DFT (r2SCAN) run on BaSr2WO6 (C2/m, monoclinic) (remark: doubtful: the cell and its end members may not have kept one structure) finished: energy of mixing from Ba3WO6 and Sr3WO6 in the C2/m structure = 61.59 meV/atom